Simulation summary

At the r2SCAN level, ordered K0.5Rb1.5PtH2 in P-4m2, tetragonal (ε_[100] = -0.8%, uniaxial) shows an average volume per atom of 26.0 Å^3/atom.

At the r2SCAN level, Hg4SnS4Te in R3m, rhombohedral shows an average volume per atom of 23.0 Å^3/atom.

At the r2SCAN level, ordered In0.25Ga0.75P0.75As0.25 in Amm2, orthorhombic (ε_[001] = +0.5%, uniaxial) shows an average volume per atom of 22.2 Å^3/atom.

According to HSEsol, SrRh2B2N in I4/mmm, tetragonal has an average volume per atom of 12.1 Å^3/atom.